Simulation summary

r2SCAN+rVV10 run on α-cristobalite SiO2(101) slab bearing 4.9 single silanols (≡Si-OH) per square nanometer of surface, band of the Si-O stretch of OH bonded to Mo and Si (mixed with the motion of the slab's own bonds; one mode per cell) at the reacting site after the step Mo(CO)6 → Mo(CO)5* + CO, 1.6 nm² cell (remark: the product may have lower forms) finished: mean length of the stretching bonds = 1.651 Å, Cartesian force constant between the bond's two atoms (along the bond) = 22.3 eV/Å², share of the named motion in the band = 71 %
r2SCAN+rVV10 run on H-covered Si(001)-2×1, band of the Ge-H stretch of GeH2 bonded to two Si (the lower in wavenumber of 2 such; one mode per cell) at the reacting site before the step H* + H* → H2(g) (with both atoms from the first of two neighbouring top atoms that aren't dimerised (SiH-H and GeH-H); each site atom also has an outer H), 2.4 nm² cell finished: mean length of the stretching bonds = 1.538 Å, Cartesian force constant between the bond's two atoms (along the bond) = 14.9 eV/Å²